DFT results

| Crystal | Functional | Remark | Reaction enthalpy at 298 K [kJ/mol] | Reaction entropy at 298 K and 1 bar [J/(mol K)] |
|---|---|---|---|---|
| the gas-phase reaction cyclo[CH2CHCHCH2CHCHCHCH] → cyclo[CHCHCHCHCHCHCHCH] + H2 | PBE0-D3(BJ) | not checked against measurements | 106.5 | 113 |